- Y3RhAl5 (R-3m): r2SCAN net magnetic moment 0.00 μB/atom
- orthorhombic ordered PtGe0.5Si0.5 (Pmn2_1, No. 31): the RPA on formation and cohesion (on PBEsol's orbitals) formation energy by the RPA -0.55 eV per atom